Task: estimate the RPA+ on r2SCAN's orbitals result for interstitial Au (Au<sub>i</sub>) diffusion in Si (q=+1).
Answer: 3D migration barrier 0.14 eV

Task: estimate the HSE06 hybrid DFT result for interstitial vanadium diffusion in monoclinic Al<sub>2</sub>O<sub>3</sub> (C2/m) (θ-phase, q=+2, unpaired electrons: 3) (remark: r2SCAN's barrier changed by +0.36 eV from the smaller supercell to the larger, so it may not be converged in the cell's size; By the program's test, r2SCAN's top is a crossing of two electronic states, and not a smooth saddle).
Answer: barrier to migration in the [0 1 0] direction 0.84 eV

Q: What does HSE06 on a learned potential's paths give for Ba vacancy hopping in hexagonal BaHfSi₃O₉ (P-6c2) (ion charge: 2, path: the easiest)?
A: The diffusion barrier is 1.58 eV.

Task: estimate the HSE06 on a learned potential's paths result for interstitial Zn (Zn<sub>i</sub>) diffusion in chalcopyrite ZnGeP<sub>2</sub> (I-42d) (ion charge: 2, path: the easiest).
Answer: diffusion barrier 0.40 eV

Q: What does HSE06 hybrid DFT give for interstitial Hf (Hf<sub>i</sub>) diffusion in rhombohedral YOF (R-3m) (rhombohedral, q=+4) (remark: r2SCAN's barrier changed by +0.34 eV from the smaller supercell to the larger, so it may not be converged in the cell's size; In r2SCAN the search met a form with two or more host atoms on other elements' sites, 3.1 eV under the path's top; The lowest form's or the saddle's largest moves, in the smaller cell and then in HSE06, add up to over 0.8 Å, so HSE06's value is less sure)?
A: The E<sub>m</sub> in the (0 0 1) plane is 3.59 eV.

Task: estimate the HSE06 hybrid DFT result for interstitial Sb (Sb<sub>i</sub>) diffusion in InP (q=+3).
Answer: 3D migration barrier 0.92 eV

Task: estimate the HSE06 hybrid DFT result for interstitial Cl (Cl<sub>i</sub>) diffusion in MoS<sub>2</sub> (bulk 2H, q=-1) (remark: r2SCAN's barrier changed by -0.26 eV from the smaller supercell to the larger, so it may not be converged in the cell's size; r2SCAN's value in the smaller cell, where this and the later corrections are taken, differs from the larger cell's by 0.25 eV; this method missed its lab check).
Answer: E<sub>m</sub> in the (0 0 1) plane 1.27 eV

Q: What does CCSD(T) embedded in RPA+ give for interstitial S (S<sub>i</sub>) diffusion in Y<sub>2</sub>O<sub>3</sub> (bixbyite, q=+2) (remark: this method missed its lab check)?
A: The 3D migration barrier is 1.32 eV.

Task: estimate the r2SCAN meta-GGA result for interstitial Si (Si<sub>i</sub>) diffusion in hexagonal BN (P6<sub>3</sub>/mmc) (hexagonal, q=+2).
Answer: E<sub>m</sub> in the (0 0 1) plane 0.51 eV

Task: estimate the HSE06 hybrid DFT result for interstitial Ga (Ga<sub>i</sub>) diffusion in tetragonal TiO<sub>2</sub> (I4<sub>1</sub>/amd) (anatase, q=+3).
Answer: 3D migration barrier 0.91 eV

Task: estimate the RPA+ on HSE06's orbitals result for interstitial Ge (Ge<sub>i</sub>) diffusion in BAs (zinc-blende, q=0) (remark: HSE06's own value at that k-point differs by 0.38 eV from that with the cell's usual sampling, so the defect's levels disperse or its state differs; this method missed its lab check).
Answer: 3D migration barrier 1.95 eV

Q: What does RPA+ on r2SCAN's orbitals give for interstitial Ni (Ni<sub>i</sub>) diffusion in Ga<sub>2</sub>O<sub>3</sub> (β-phase, q=+2, unpaired electrons: 2) (remark: this method missed its lab check)?
A: The ΔE<sub>m</sub> ([0 1 0] direction) is 0.50 eV.

Q: What does RPA+ on r2SCAN's orbitals give for interstitial Hf (Hf<sub>i</sub>) diffusion in GaN (q=+4) (remark: In r2SCAN a form with the displaced host atom further from the guest, or the host further rearranged, lies up to 0.2 eV below the lowest compact form; this method missed its lab check)?
A: The E<sub>m</sub> in the (0 0 1) plane is 1.77 eV.

Q: What does RPA+ on r2SCAN's orbitals give for vacancy-assisted diffusion of substitutional Cl on O sites in SnO<sub>2</sub> (rutile, q=+1) (remark: The lowest form has the vacancy as far from the guest as the definition allows, so they may repel, and be kept together only by the definition; r2SCAN's own value at that k-point differs by 0.68 eV from that with the cell's usual sampling, so the defect's levels disperse or its state differs; this method missed its lab check)?
A: The ΔE<sub>m</sub> ([0 0 1] direction) is 3.66 eV.

Task: estimate the r2SCAN meta-GGA result for interstitial Fe (Fe<sub>i</sub>) diffusion in cubic Cu<sub>2</sub>O (Pn-3m) (cuprite, q=+1, unpaired electrons: 3) (remark: The search reached its limit of time before it had tried every likely hop, so a lower path is likelier than usual; The lowest form's or the saddle's largest moves, in the smaller cell and then in HSE06, add up to over 0.8 Å, so HSE06's value is less sure).
Answer: 3D migration barrier 0.67 eV

Task: estimate the HSE06 hybrid DFT result for interstitial Br (Br<sub>i</sub>) diffusion in tetragonal SrTiO<sub>3</sub> (I4/mcm) (tetragonal, q=+1) (remark: The lowest form's or the saddle's largest moves, in the smaller cell and then in HSE06, add up to over 0.8 Å, so HSE06's value is less sure).
Answer: 3D migration barrier 1.38 eV

Task: estimate the r2SCAN meta-GGA result for interstitial Cu (Cu<sub>i</sub>) diffusion in tetragonal ZrSiO<sub>4</sub> (I4<sub>1</sub>/amd) (zircon-type, q=+2, unpaired electrons: 1).
Answer: barrier to migration in the [0 0 1] direction 0.31 eV and E<sub>m</sub> (3D, upper bound) 2.31 eV

Q: What does HSE06 hybrid DFT give for Cl migration by the vacancy mechanism in ZrO2 (P21/c) (monoclinic, on O's site, paired with a vacancy of O, charge +3)?
A: The E<sub>m</sub> in the (1 0 0) plane is 1.91 eV and the energy at the top of the highest solute-atom jump is 1.60 eV.

Q: What does HSE06 hybrid DFT give for migration of the F vacancy in NaF (rock-salt, q=+1)?
A: The 1NN hop barrier (d = 3.25 Å) is 0.82 eV.

Q: What does RPA+ on HSE06's orbitals give for interstitial K (K<sub>i</sub>) diffusion in GaP (q=+1)?
A: The 3D migration barrier is 1.23 eV.

Task: estimate the r2SCAN meta-GGA result for interstitial He (He<sub>i</sub>) diffusion in cubic Sc<sub>2</sub>O<sub>3</sub> (Ia-3) (bixbyite, q=0).
Answer: 3D migration barrier 1.10 eV

Task: estimate the r2SCAN meta-GGA result for vacancy-assisted diffusion of substitutional Sn on Ru sites in Ru.
Answer: migration energy along at least the [1 0 0] direction 2.59 eV, energy at the top of the highest solute-atom jump 0.91 eV, E<sub>m</sub> (3D, upper bound) 2.63 eV, diffusion activation energy Q 4.86 eV, formation energy of a vacancy 2.89 eV and vacancy–solute binding energy (positive values indicate attraction) 0.62 eV

Task: estimate the r2SCAN meta-GGA result for Cr migration by the vacancy mechanism in TiSi2 (Fddd) (C54, on Ti's site, paired with a vacancy of Ti).
Answer: barrier to migration in the [0 1 1] direction 4.00 eV, energy at the top of the highest solute-atom jump 3.50 eV and E<sub>m</sub> (3D, upper bound) 4.59 eV

Task: estimate the r2SCAN meta-GGA result for interstitial Ag (Ag<sub>i</sub>) diffusion in MgO (q=+1).
Answer: 3D migration barrier 0.09 eV